Nb3Al2 (P4/mbm)
functional: PBEsol
elastic stiffness c33: 262.5 GPa
elastic stiffness c44: 124.0 GPa
Poisson's ratio (Hill): 0.246
longitudinal sound velocity vl (polycrystalline): 6.779 km/s
transverse elastic wave velocity in the polycrystal: 3.932 km/s
Debye characteristic temperature from elastic data: 507.2 K

YPt2Al3 (P6/mmm)
functional: PBEsol
elastic stiffness c33: 310.2 GPa
elastic stiffness c44: 76.91 GPa
Poisson's ratio (Hill): 0.276
longitudinal sound velocity vl (polycrystalline): 5.161 km/s
transverse elastic wave velocity in the polycrystal: 2.873 km/s
Debye characteristic temperature from elastic data: 368.8 K

Zr4NiCu (P4/mmm)
functional: HSE06
elastic stiffness c33: 157.1 GPa
elastic stiffness c44: 56.26 GPa
Poisson's ratio (Hill): 0.312
longitudinal sound velocity vl (polycrystalline): 5.088 km/s
transverse elastic wave velocity in the polycrystal: 2.659 km/s
Debye characteristic temperature from elastic data: 332.2 K

TlMgAlCl₆ (P312)
functional: PBEsol
elastic stiffness c33: 25.14 GPa
elastic stiffness c44: 9.00 GPa
Poisson's ratio (Hill): 0.314
longitudinal sound velocity vl (polycrystalline): 3.365 km/s
transverse elastic wave velocity in the polycrystal: 1.752 km/s
Debye characteristic temperature from elastic data: 195.3 K

MgYIr₂In₂ (P3̄m1)
functional: HSE06
elastic stiffness c33: 99.60 GPa
elastic stiffness c44: 33.96 GPa
Poisson's ratio (Hill): 0.377
longitudinal sound velocity vl (polycrystalline): 3.716 km/s
transverse elastic wave velocity in the polycrystal: 1.652 km/s
Debye characteristic temperature from elastic data: 205.5 K

Ba₂GaTaO₆ (P4/mmm)
functional: r2SCAN
elastic stiffness c33: 216.6 GPa
elastic stiffness c44: 113.3 GPa
Poisson's ratio (Hill): 0.236
longitudinal sound velocity vl (polycrystalline): 6.263 km/s
transverse elastic wave velocity in the polycrystal: 3.682 km/s
Debye characteristic temperature from elastic data: 512.7 K

Mg₂La₃Ag (P4/mmm)
functional: PBEsol
elastic stiffness c33: 47.63 GPa
elastic stiffness c44: 30.42 GPa
polarization-averaged intraband plasma energy: 3.426 eV
ωp (basal plane): 3.561 eV
c-axis Drude plasma frequency: 3.139 eV
⟨ρλ⟩ (orientational average): 15.37 10⁻¹⁶ Ω m²

YRu₂In₂C (P4/mmm)
functional: HSE06
elastic stiffness c33: 186.6 GPa
elastic stiffness c44: 71.28 GPa
Poisson's ratio (Hill): 0.258
longitudinal sound velocity vl (polycrystalline): 5.574 km/s
transverse elastic wave velocity in the polycrystal: 3.186 km/s
Debye characteristic temperature from elastic data: 406.3 K

Ti₂HfC (P6₃/mmc)
functional: HSE06
elastic stiffness c33: 247.0 GPa
elastic stiffness c44: 65.39 GPa
Poisson's ratio (Hill): 0.262
longitudinal sound velocity vl (polycrystalline): 5.704 km/s
transverse elastic wave velocity in the polycrystal: 3.241 km/s
Debye characteristic temperature from elastic data: 432.6 K

Ta2W2Cu (I4/mmm)
functional: PBEsol
elastic stiffness c33: 306.3 GPa
elastic stiffness c44: 99.73 GPa
polarization-averaged intraband plasma energy: 4.231 eV
ωp (basal plane): 4.551 eV
c-axis Drude plasma frequency: 3.505 eV
⟨ρλ⟩ (orientational average): 12.68 10⁻¹⁶ Ω m²

SrIrGa₃ (I4mm)
functional: PBEsol
elastic stiffness c33: 130.9 GPa
elastic stiffness c44: 33.48 GPa
polarization-averaged intraband plasma energy: 5.235 eV
ωp (basal plane): 5.629 eV
c-axis Drude plasma frequency: 4.339 eV
⟨ρλ⟩ (orientational average): 12.17 10⁻¹⁶ Ω m²

BaMg₂Bi₂O₈ (R3̄)
functional: PBEsol
elastic stiffness c33: 46.38 GPa
elastic stiffness c44: 28.89 GPa
Poisson's ratio (Hill): 0.284
longitudinal sound velocity vl (polycrystalline): 3.664 km/s
transverse elastic wave velocity in the polycrystal: 2.011 km/s
Debye characteristic temperature from elastic data: 274.0 K

ScGaN2 (P4/nmm)
functional: PBEsol
elastic stiffness c33: 382.3 GPa
elastic stiffness c44: 163.8 GPa
Poisson's ratio (Hill): 0.231
longitudinal sound velocity vl (polycrystalline): 8.348 km/s
transverse elastic wave velocity in the polycrystal: 4.938 km/s
Debye characteristic temperature from elastic data: 746.1 K

LaRhSiN (P4/nmm)
functional: PBEsol
elastic stiffness c33: 317.1 GPa
elastic stiffness c44: 76.14 GPa
Poisson's ratio (Hill): 0.294
longitudinal sound velocity vl (polycrystalline): 5.996 km/s
transverse elastic wave velocity in the polycrystal: 3.241 km/s
Debye characteristic temperature from elastic data: 426.6 K

Ti₂RuNiAl₂ (P6̄m2)
functional: PBEsol
elastic stiffness c33: 239.7 GPa
elastic stiffness c44: 26.91 GPa
polarization-averaged intraband plasma energy: 3.903 eV
ωp (basal plane): 3.641 eV
c-axis Drude plasma frequency: 4.379 eV
⟨ρλ⟩ (orientational average): 11.33 10⁻¹⁶ Ω m²

MgAl₂GeN₄ (I4̄2m)
functional: PBEsol
elastic stiffness c33: 234.7 GPa
elastic stiffness c44: 156.0 GPa
Poisson's ratio (Hill): 0.268
longitudinal sound velocity vl (polycrystalline): 8.995 km/s
transverse elastic wave velocity in the polycrystal: 5.062 km/s
Debye characteristic temperature from elastic data: 751.9 K